crystal; space group; case; functional; remark; result
3C-SiC; -; boron-boron pair (B_C–B_C); r2SCAN; -; "binding energy (positive if they attract) (B_C(0) + B_C(+1) → B_C–B_C(+1)) 0.85 eV; binding energy (positive if they attract) (B_C(0) + B_C(0) → B_C–B_C(0)) 0.86 eV; binding energy (positive if they attract) (B_C(-1) + B_C(0) → B_C–B_C(-1)) 0.49 eV; binding energy (positive if they attract) (B_C(-1) + B_C(-1) → B_C–B_C(-2)) -0.46 eV"
h-BN; P63/mmc; C on B's site next to N on B's site; HSE06; the host may rearrange around N_B(-1); binding energy (positive if they attract) (C_B(0) + N_B(-1) → C_B–N_B(-1)) 1.32 eV